We ran transition-state theory on r2SCAN+rVV10 on one H2O molecule in SiOₓ glass (x = 1.5, simulated as Si44O66) (diffusion bottleneck of a single cell, in an Si7O5 ring, centered 2.29 Å from the closest atom of the guest-free glass, closest contact d(H–O) = 1.67 Å) (remark: not checked against measurements; the glass is a bond-switching model; uncertain by an order of magnitude or more; a real film may be far more permeable) and found that its log10 of the permeability in mol/(m s Pa) (that cell's, dilute gas, 200 °C) is -18.9, its log10 of the permeability in mol/(m s Pa) (that cell's, dilute gas, 400 °C) is -17.9 and its log10 of the permeability in mol/(m s Pa) (that cell's, dilute gas, 900 °C) is -16.8.

We ran transition-state theory on rev-vdW-DF2 on r2SCAN+rVV10 geometries on one Kr atom in fluorosilicate glass (SiOF) with 7% F (modelled as Si36F8O68) (remark: not checked against measurements; the glass is a bond-switching model; may hold only below about 10^5 Pa; uncertain by an order of magnitude or more; a real film may be far more permeable) and found that its log10 of the permeability in mol/(m s Pa) (dilute gas, 25 °C, median over 5 cells) is -31.6.

We ran transition-state theory on r2SCAN+rVV10 on one HF molecule in SiO2 in the amorphous state (diffusion bottleneck of a single cell, in an Si8O8 ring, centered 2.17 Å from the closest atom of the guest-free glass, closest contact d(H–O) = 1.58 Å) (remark: not checked against measurements; a learned potential made the glass; uncertain by an order of magnitude or more; a real film may be far more permeable) and found that its log10 of the permeability in mol/(m s Pa) (that cell's, dilute gas, 200 °C) is -15.0, its log10 of the permeability in mol/(m s Pa) (that cell's, dilute gas, 400 °C) is -15.0 and its log10 of the permeability in mol/(m s Pa) (that cell's, dilute gas, 900 °C) is -14.8.

When one Ar atom in amorphous SiO2 with one OH group per six Si atoms (Si36O75H6 model) (at the migration bottleneck of one glass model, centred 0.73 Å from the nearest atom before gas insertion, tightest contact 2.52 Å from guest Ar to host H) is calculated with transition-state theory on r2SCAN+rVV10 (remark: not checked against measurements; the glass is a bond-switching model; uncertain by an order of magnitude or more; a real film may be far more permeable), the log10 of the permeability in mol/(m s Pa) (that cell's, dilute gas, 25 °C) is -29.3, the log10 of the permeability in mol/(m s Pa) (that cell's, dilute gas, 200 °C) is -23.6 and the log10 of the permeability in mol/(m s Pa) (that cell's, dilute gas, 400 °C) is -20.6.

We ran transition-state theory on r2SCAN+rVV10 on one CO molecule in amorphous Si4O5N2 (at one cell's bottleneck, in a ring of 7 Si, 3 N and 4 O atoms, centred 2.12 Å from the nearest atom of the undisturbed glass, closest contact C to O 2.42 Å) (remark: not checked against measurements; a learned potential made the glass; for the intact gas, which may also react with the glass; uncertain by an order of magnitude or more; a real film may be far more permeable) and found that its log10 of the permeability in mol/(m s Pa) (that cell's, dilute gas, 25 °C) is -50.7, its log10 of the permeability in mol/(m s Pa) (that cell's, dilute gas, 200 °C) is -37.8, its log10 of the permeability in mol/(m s Pa) (that cell's, dilute gas, 400 °C) is -31.3 and its log10 of the permeability in mol/(m s Pa) (that cell's, dilute gas, 900 °C) is -24.5.

We ran transition-state theory on PBE0-D3(BJ) on r2SCAN+rVV10 geometries on one NH3 molecule in B/P co-doped amorphous silica (3 B and 2 P per 14 Si, Si28B6P4O75 supercell) (remark: not checked against measurements; the glass is a bond-switching model; uncertain by an order of magnitude or more; a real film may be far more permeable; in some cells a lower path may be missing, or the barrier is only a lower bound for its path) and found that its log10 of the permeability in mol/(m s Pa) (dilute gas, 200 °C, median over 5 cells) is -21.2, its log10 of the permeability in mol/(m s Pa) (dilute gas, 400 °C, median over 5 cells) is -19.4 and its log10 of the permeability in mol/(m s Pa) (dilute gas, 900 °C, median over 5 cells) is -17.4.

We ran transition-state theory on r2SCAN on r2SCAN+rVV10 geometries on one He atom in HfSiO4 in the amorphous state (remark: not checked against measurements; a learned potential made the glass; uncertain by an order of magnitude or more; a real film may be far more permeable) and found that its log10 of the permeability in mol/(m s Pa) (dilute gas, 25 °C, median over 5 cells) is -22.8, its log10 of the permeability in mol/(m s Pa) (dilute gas, 200 °C, median over 5 cells) is -19.3, its log10 of the permeability in mol/(m s Pa) (dilute gas, 400 °C, median over 5 cells) is -17.5 and its log10 of the permeability in mol/(m s Pa) (dilute gas, 900 °C, median over 5 cells) is -15.6.

We ran transition-state theory on r2SCAN+rVV10 on one Xe atom in amorphous hydrogenated carbon (a-C:H) containing 36 at.% hydrogen (C96H54 model) (bottleneck site of one cell, centred 1.47 Å from the nearest atom of the original gas-free glass, encircled by 17 C ring atoms, nearest contact xenon to hydrogen at 2.27 Å) (remark: not checked against measurements; the glass is a bond-switching model; uncertain by an order of magnitude or more; a real film may be far more permeable) and found that its log10 of the permeability in mol/(m s Pa) (that cell's, dilute gas, 25 °C) is -91.4, its log10 of the permeability in mol/(m s Pa) (that cell's, dilute gas, 200 °C) is -63.1 and its log10 of the permeability in mol/(m s Pa) (that cell's, dilute gas, 400 °C) is -48.7.

When one Ne atom in hydrogenated amorphous silicon carbon nitride (SiCN:H) with 21 at.% H (model composition Si46N32C26H28) is calculated with transition-state theory on PBE0-D3(BJ) on r2SCAN+rVV10 geometries (remark: not checked against measurements; the glass is a bond-switching model; uncertain by an order of magnitude or more; a real film may be far more permeable; in some cells the top is approximate, as no saddle converged), the log10 of the permeability in mol/(m s Pa) (dilute gas, 25 °C, median over 5 cells) is -31.7, the log10 of the permeability in mol/(m s Pa) (dilute gas, 200 °C, median over 5 cells) is -25.1 and the log10 of the permeability in mol/(m s Pa) (dilute gas, 400 °C, median over 5 cells) is -21.8.

We ran transition-state theory on r2SCAN+rVV10 on one HF molecule in carbon-doped oxide (SiCOH) with one CH3 per Si (amorphous Si22C22O33H66 model) (at the migration bottleneck of one glass model, centred 1.32 Å from the nearest atom before gas insertion, tightest contact 1.54 Å from guest H to host O) (remark: not checked against measurements; the glass is a bond-switching model; a lower path may be missing; uncertain by an order of magnitude or more; a real film may be far more permeable) and found that its log10 of the permeability in mol/(m s Pa) (that cell's, dilute gas, 200 °C) is -13.7 and its log10 of the permeability in mol/(m s Pa) (that cell's, dilute gas, 400 °C) is -14.1.

We ran transition-state theory on r2SCAN on r2SCAN+rVV10 geometries on one CH4 molecule in hydrogenated amorphous silicon carbide (SiC:H) with 42% H (modelled as Si40C44H60) (remark: not checked against measurements; the glass is a bond-switching model; uncertain by an order of magnitude or more; a real film may be far more permeable; in some cells a lower path may be missing) and found that its log10 of the permeability in mol/(m s Pa) (dilute gas, 25 °C, median over 5 cells) is -64.9, its log10 of the permeability in mol/(m s Pa) (dilute gas, 200 °C, median over 5 cells) is -46.6 and its log10 of the permeability in mol/(m s Pa) (dilute gas, 400 °C, median over 5 cells) is -37.3.

When one Ne atom in Nb2O5 in the amorphous state (diffusion bottleneck of a single cell, in an Nb6O6 ring, centered 2.04 Å from the closest atom of the guest-free glass, closest contact d(Ne–O) = 2.56 Å) is calculated with transition-state theory on r2SCAN+rVV10 (remark: not checked against measurements; a learned potential made the glass; bonds of the glass change; uncertain by an order of magnitude or more; a real film may be far more permeable), the log10 of the permeability in mol/(m s Pa) (that cell's, dilute gas, 25 °C) is -17.0, the log10 of the permeability in mol/(m s Pa) (that cell's, dilute gas, 200 °C) is -15.8 and the log10 of the permeability in mol/(m s Pa) (that cell's, dilute gas, 400 °C) is -15.2.

When one HF molecule in SiBCN glass (H atomic fraction 8%, model stoichiometry Si28B24N54C8H10) (at the migration bottleneck of one glass model, centred 2.46 Å from the nearest atom before gas insertion, tightest contact 1.97 Å from guest H to host C) is calculated with transition-state theory on r2SCAN+rVV10 (remark: not checked against measurements; the glass is a bond-switching model; may hold only below about 10^-2 Pa; for the intact gas, which may also react with the glass; the gas reacts beyond the saddle; uncertain by an order of magnitude or more; a real film may be far more permeable), the log10 of the permeability in mol/(m s Pa) (that cell's, dilute gas, 25 °C) is -13.2.

When one He atom in H-free amorphous silicon oxycarbide with 9 at.% C (Si42C10O64 model) (at one supercell's bottleneck, ringed by 6 Si, 1 C and 5 O atoms and centred 1.78 Å from the nearest atom of the empty host, with a closest He–O contact of 2.16 Å) is calculated with transition-state theory on r2SCAN+rVV10 (remark: not checked against measurements; the glass is a bond-switching model; uncertain by an order of magnitude or more; a real film may be far more permeable), the log10 of the permeability in mol/(m s Pa) (that cell's, dilute gas, 25 °C) is -25.4, the log10 of the permeability in mol/(m s Pa) (that cell's, dilute gas, 200 °C) is -21.0, the log10 of the permeability in mol/(m s Pa) (that cell's, dilute gas, 400 °C) is -18.7 and the log10 of the permeability in mol/(m s Pa) (that cell's, dilute gas, 900 °C) is -16.4.

When one H2 molecule in SiOCN glass (H atomic fraction 11%, model stoichiometry Si40O40N18C10H14) (bottleneck of a single cell, ring of 9 Si + 6 N + 3 O, center 1.67 Å from nearest unperturbed host atom, min. contact H–H 1.83 Å) is calculated with transition-state theory on r2SCAN+rVV10 (remark: not checked against measurements; the glass is a bond-switching model; uncertain by an order of magnitude or more; a real film may be far more permeable), the log10 of the permeability in mol/(m s Pa) (that cell's, dilute gas, 25 °C) is -18.8, the log10 of the permeability in mol/(m s Pa) (that cell's, dilute gas, 200 °C) is -16.8 and the log10 of the permeability in mol/(m s Pa) (that cell's, dilute gas, 400 °C) is -15.8.

We ran transition-state theory on r2SCAN+rVV10 on one HCl molecule in P2O5-SiO2 glass with an atomic ratio Si:P of 8:1 (model composition Si32P4O74) (at one supercell's bottleneck, ringed by 8 Si, 2 P and 10 O atoms and centred 2.03 Å from the nearest atom of the empty host, with a closest H–O contact of 1.36 Å) (remark: not checked against measurements; the glass is a bond-switching model; may hold only below about 10^5 Pa; for the intact gas, which may also react with the glass; uncertain by an order of magnitude or more; a real film may be far more permeable) and found that its log10 of the permeability in mol/(m s Pa) (that cell's, dilute gas, 25 °C) is -25.5.

We ran transition-state theory on r2SCAN+rVV10 on one Ne atom in amorphous HfO2 (at one cell's bottleneck, centred 1.56 Å from the nearest atom of the undisturbed glass, closest contact Ne to O 2.21 Å) (remark: not checked against measurements; a learned potential made the glass; bonds of the glass change; the gas only turns or shifts at the saddle; uncertain by an order of magnitude or more; a real film may be far more permeable) and found that its log10 of the permeability in mol/(m s Pa) (that cell's, dilute gas, 25 °C) is -56.8, its log10 of the permeability in mol/(m s Pa) (that cell's, dilute gas, 200 °C) is -41.1 and its log10 of the permeability in mol/(m s Pa) (that cell's, dilute gas, 400 °C) is -33.0.

We ran transition-state theory on r2SCAN on r2SCAN+rVV10 geometries on one H2O molecule in InGaZnO4 in the amorphous state (remark: not checked against measurements; a learned potential made the glass; for the intact gas, which may also react with the glass; may be too low, as a cell with no path isn't counted; uncertain by an order of magnitude or more; a real film may be far more permeable; in some cells the gas reacts beyond the saddle) and found that its log10 of the permeability in mol/(m s Pa) (dilute gas, 25 °C, median from one cell) is -64.5, its log10 of the permeability in mol/(m s Pa) (dilute gas, 200 °C, median from one cell) is -46.6 and its log10 of the permeability in mol/(m s Pa) (dilute gas, 400 °C, median from one cell) is -37.6.

We ran transition-state theory on rev-vdW-DF2 on r2SCAN+rVV10 geometries on one HF molecule in hydrogenated amorphous silicon nitride (a-SiN:H, 20 at.% H, Si44N62H26 supercell) (remark: not checked against measurements; the glass is a bond-switching model; may hold only below about 10^-1 Pa; for the intact gas, which may also react with the glass; may be too low, as a cell with no path isn't counted; uncertain by an order of magnitude or more; a real film may be far more permeable; in some cells one of the path's saddles is unconfirmed, so the barrier may be too low) and found that its log10 of the permeability in mol/(m s Pa) (dilute gas, 25 °C, median over 3 cells) is -21.2.

When one H2O molecule in OSG (SiCOH) with two methyl groups per three Si atoms (modeled as Si27C18O45H54) (bottleneck of one cell, d(center–nearest atom) = 2.19 Å in the unperturbed host, guest–host d_min = 2.23 Å for H···H) is calculated with transition-state theory on r2SCAN+rVV10 (remark: not checked against measurements; the glass is a bond-switching model; may hold only below about 10^5 Pa; a lower path may be missing; the top is approximate, as no saddle converged; uncertain by an order of magnitude or more; a real film may be far more permeable), the log10 of the permeability in mol/(m s Pa) (that cell's, dilute gas, 25 °C) is -10.4.

We ran transition-state theory on r2SCAN on r2SCAN+rVV10 geometries on one NH3 molecule in sp²-hybridized amorphous BN (remark: not checked against measurements; the glass is a bond-switching model; for the intact gas, which may also react with the glass; uncertain by an order of magnitude or more; a real film may be far more permeable; in some cells a lower path may be missing, or the barrier is only a lower bound for its path, or one of the path's saddles is unconfirmed, so the barrier may be too low) and found that its log10 of the permeability in mol/(m s Pa) (dilute gas, 200 °C, median over 5 cells) is -46.1 and its log10 of the permeability in mol/(m s Pa) (dilute gas, 400 °C, median over 5 cells) is -37.2.

We ran transition-state theory on r2SCAN+rVV10 on one H2O molecule in SiOₓ glass (x = 1.75, simulated as Si40O70) (diffusion bottleneck of a single cell, in an Si7O6 ring, centered 2.37 Å from the closest atom of the guest-free glass, closest contact d(H–O) = 1.94 Å) (remark: not checked against measurements; the glass is a bond-switching model; may hold only below about 10^3 Pa; uncertain by an order of magnitude or more; a real film may be far more permeable) and found that its log10 of the permeability in mol/(m s Pa) (that cell's, dilute gas, 25 °C) is -15.5.

When one H2 molecule in hydrogenated amorphous silicon carbon nitride (SiCN:H) with 39 at.% H (model composition Si36N22C28H54) is calculated with transition-state theory on r2SCAN on r2SCAN+rVV10 geometries (remark: not checked against measurements; the glass is a bond-switching model; uncertain by an order of magnitude or more; a real film may be far more permeable; in some cells what the saddle joins is unconfirmed, or the top is approximate, as no saddle converged), the log10 of the permeability in mol/(m s Pa) (dilute gas, 25 °C, median over 5 cells) is -17.6, the log10 of the permeability in mol/(m s Pa) (dilute gas, 200 °C, median over 5 cells) is -15.7 and the log10 of the permeability in mol/(m s Pa) (dilute gas, 400 °C, median over 5 cells) is -14.8.

We ran transition-state theory on r2SCAN+rVV10 on one H2 molecule in Al3O3N in the amorphous state (at one supercell's bottleneck, ringed by 4 Al, 1 N and 3 O atoms and centred 0.94 Å from the nearest atom of the empty host, with a closest H–O contact of 1.60 Å) (remark: not checked against measurements; a learned potential made the glass; bonds of the glass change; for the intact gas, which may also react with the glass; uncertain by an order of magnitude or more; a real film may be far more permeable) and found that its log10 of the permeability in mol/(m s Pa) (that cell's, dilute gas, 25 °C) is -57.2, its log10 of the permeability in mol/(m s Pa) (that cell's, dilute gas, 200 °C) is -41.2 and its log10 of the permeability in mol/(m s Pa) (that cell's, dilute gas, 400 °C) is -33.1.

When one Xe atom in amorphous organosilicate dielectric (SiCOH) averaging 0.33 methyl groups per silicon atom (simulated as Si30C10O55H30) is calculated with transition-state theory on PBE0-D3(BJ) on r2SCAN+rVV10 geometries (remark: not checked against measurements; the glass is a bond-switching model; uncertain by an order of magnitude or more; a real film may be far more permeable; in some cells the top is approximate, as no saddle converged), the log10 of the permeability in mol/(m s Pa) (dilute gas, 25 °C, median over 5 cells) is -29.1, the log10 of the permeability in mol/(m s Pa) (dilute gas, 200 °C, median over 5 cells) is -23.6 and the log10 of the permeability in mol/(m s Pa) (dilute gas, 400 °C, median over 5 cells) is -20.8.